DFT results

crystal	symmetry	case	method	remark	generalised configuration coordinate offset ΔQ between the 0 and -1 charge states [amu^½ Å]	maximum displacement of any atom between the q = 0 and q = -1 geometries [angstrom]
4H-SiC	P63mc	As on Si's site next to Cl on C's site, on the hexagonal site of C and the hexagonal site of Si, net spin 0 μB at charge 0 and 1 μB at charge -1	DFT-HSE06	depends on the cell's size	1.40	0.24